[r2SCAN] tetragonal Tl2CuPdF6 [I4/mmm]: CBM effective mass = 1.70 m_e
[r2SCAN] monoclinic Ba3Au3Zn [C2/m]: total DOS at the Fermi energy calculated with SOC = 0.67 per eV per atom
[r2SCAN] hexagonal La3PtIn3Ge2 [P-62m]: Drude plasma frequency = 2.84 eV, √⟨v_F²⟩ = 4.09 ×10⁵ m/s, product of electrical resistivity ρ and carrier mean free path λ = 26.0 ×10⁻¹⁶ Ω m², ωp,min = 2.74 eV, highest plasma frequency ωp in any direction = 3.02 eV, ρ0λ along the best axis = 21.2 ×10⁻¹⁶ Ω m²
[r²SCAN+U] V4O5F7 [P21]: average volume of vanadium atoms by Bader partitioning = 6.9 Å3, average volume of oxygen atoms by Bader partitioning = 14.5 Å3, average volume of fluorine atoms by Bader partitioning = 13.6 Å3